DFT results

Compound & Case & Functional & Remark & Result \\
\hline
stack of Al2O3 on cation-terminated In0.5Ga0.5As(001) & interface 1, the upper cation-terminated (001) face of In0.5Ga0.5As against Al2O3 & HSE06 & one small model of the interface; the alloy is an ordered stand-in; this method missed its lab check & valence band offset (VBM of In0.5Ga0.5As less that of amorphous Al2O3) 2.36 eV; conduction band offset (CBM of amorphous Al2O3 less that of In0.5Ga0.5As) 2.56 eV \\
a-Al2O3 film on a-Si3N4 & heterointerface 1 & HISS & one small model of the interface; the same calculation in HSE06 missed its lab check & valence band offset (VBM of amorphous Si3N4 less that of amorphous Al2O3) 2.81 eV; conduction band offset (CBM of amorphous Al2O3 less that of amorphous Si3N4) -1.58 eV \\
stack of amorphous Al2O3 on monolayer MoS2 & heterointerface 1 & HISS & one small model of the interface; the same calculation in HSE06 missed its lab check & valence band offset (VBM of monolayer MoS2 less that of amorphous Al2O3) 1.06 eV; conduction band offset (CBM of amorphous Al2O3 less that of monolayer MoS2) 3.31 eV \\
a stack of SiO2 on Si(110) (model 2) & interface 2 & TASK & one small model of the interface; the same calculation in HSE06 missed its lab check & valence band offset (VBM of Si less that of amorphous SiO2) 3.55 eV; conduction band offset (CBM of amorphous SiO2 less that of Si) 3.95 eV \\
stack of amorphous SiO2 on rutile SnO2(101) & heterointerface 1 & TASK & one small model of the interface; the same calculation in HSE06 missed its lab check & valence band offset (VBM of rutile SnO2 less that of amorphous SiO2) -0.11 eV; conduction band offset (CBM of amorphous SiO2 less that of rutile SnO2) 5.91 eV \\
stack of pseudomorphic Si0.75Ge0.25 on Si(001) & heterointerface 2 & HSE06 & this method missed its lab check & valence band offset (VBM of Si0.75Ge0.25 less that of Si) 0.26 eV \\
stack of Al2O3 on 4H-SiC(0001) & interface 2, the C face, (000-1), of 4H-SiC against Al2O3 & HSE06 & one small model of the interface; this method missed its lab check & valence band offset (VBM of 4H-SiC less that of amorphous Al2O3) 2.45 eV; conduction band offset (CBM of amorphous Al2O3 less that of 4H-SiC) -0.14 eV \\
stack of pseudomorphic Ge on Si0.25Ge0.75(001) & heterointerface 1 & TASK & the same calculation in HSE06 missed its lab check & valence band offset (VBM of Ge less that of Si0.25Ge0.75) 0.23 eV \\
monolayer SnS2 on a polar monolayer of α-In2Se3-type Ga2S3 & 1×1 on 1×1 cells, the polar layer strained to fit, the polar layer's dipole away from SnS2, which lies on its sixfold side & optB86b-vdW & not checked against measurements & valence band offset (SnS2's edge minus the polar layer's) 0.157 eV; valence band edge of SnS2 relative to the vacuum below the polar layer -5.514 eV; conduction band offset (SnS2's edge minus the polar layer's) 0.082 eV; conduction band edge of SnS2 relative to the vacuum below the polar layer -3.990 eV \\
HfSiO4 deposited on Si(001) & interface 1, the upper (001) face of Si against HfSiO4 & TASK & one small model of the interface; the same calculation in HSE06 missed its lab check & valence band offset (VBM of Si less that of amorphous HfSiO4) 2.50 eV; conduction band offset (CBM of amorphous HfSiO4 less that of Si) 2.21 eV \\
monolayer Bi2Se3 supported on a monolayer of polar α-phase In2Se3 & 1×1 Bi2Se3 overlayer on the sixfold side of a 1×1 polar layer strained to match it, polarization directed away from the overlayer & rev-vdW-DF2 & not checked against measurements & valence band offset (Bi2Se3's edge minus the polar layer's) 0.435 eV; valence band edge of Bi2Se3 relative to the vacuum below the polar layer -5.053 eV; conduction band offset (Bi2Se3's edge minus the polar layer's) 0.385 eV; conduction band edge of Bi2Se3 relative to the vacuum below the polar layer -4.262 eV \\
monolayer H-MoTe2 on a polar monolayer of α-In2Se3-type Ga2S3 & 1×1 on 1×1 cells, the polar layer strained to fit, the polar layer's dipole away from H-MoTe2, which lies on its sixfold side & optB86b-vdW & not checked against measurements & valence band offset (H-MoTe2's edge minus the polar layer's) 1.477 eV; valence band edge of H-MoTe2 relative to the vacuum below the polar layer -3.823 eV; conduction band offset (H-MoTe2's edge minus the polar layer's) 0.909 eV; conduction band edge of H-MoTe2 relative to the vacuum below the polar layer -2.647 eV \\